Computed values

At the optB88-vdW level, La4Se7S (space group P1) shows a ΔHf of -1.88 eV/atom.
According to HSE06 (on a learned potential's structures, which DFT didn't relax again where its forces were small, with any size correction from that potential's own relaxations, and in HSE06's lattice), CrUO4 (space group Pbcn) (remark: here with no correction for the supercell's size) has an O vacancy migration barrier along the lowest-energy path (HSE06) of 1.14 eV.
At the r2SCAN meta-GGA level, the β-NbPt3(10-1) surface shows a γ_surf of 2.07 J m-2.
At the r2SCAN meta-GGA level, the ordered AgInTe0.5Se1.5(101) surface (space group C2) shows a γ_surf of 0.35 J m-2.
At the r2SCAN meta-GGA level, O12 P3 Sc1 W1 (space group R-3) shows a V/N of 14.2 A^3/atom.
According to HSE06 hybrid DFT, SrB2S4 (space group P21/c) has a net magnetization of 0.00 μ_B/atom.
According to DFT (PBEsol), the orthorhombic heptachromium tricarbide(101) surface (NM calculation) has a work function of 4.36 eV.
According to r2SCAN+U, F5 Fe1 K2 (space group C2/m) has a net magnetization of 0.00 μ_B/atom.
At the DFT (PBEsol) level, Ca1 Rh1 Si3 (space group I4mm) shows a rigidity modulus of 41 GPa and an elastic modulus of 109 GPa.
According to r2SCAN meta-GGA, a neutral oxygen vacancy in Cu6 O8 Ti1 (space group I422) has a net moment change per monovacancy (ΔM_vac) of 0.00 Bohr magnetons.
At the HSE06+D3 level, K2 P3 (space group Fmmm) shows a computed minimum direct band gap of 1.27 eV, a mass per unit volume of 2.14 g/cm^3 and an E_hull (compound itself excluded from the hull) of 0 meV per atom.
According to r2SCAN (on a learned potential's structures, which DFT didn't relax again where its forces were small, with any size correction from that potential's own relaxations), Ba2 O5 Sc2 (space group Pbam) (ion: Cu, by: interstitial, directions: 1) has a diffusion barrier of interstitial copper along the most favourable path of 1.682 eV.
At the r2SCAN+rVV10 level, La1 O1 Sr1 (space group C2/m) (remark: the magnetic order is undecided) shows a net magnetization of 0.00 μ_B/atom.
According to r2SCAN+U, Ca2CoSbO6 (space group P21/c) has a mass per unit volume of 5.12 g/cm^3.
At the r2SCAN meta-GGA level, Bi1 Ca1 O5 V1 (space group Pbca) shows a net magnetization of 0.00 μ_B/atom.
According to r2SCAN meta-GGA, the (310) surface of A15 Mo3Ge (space group Pm-3n) has a work function of 4.35 eV.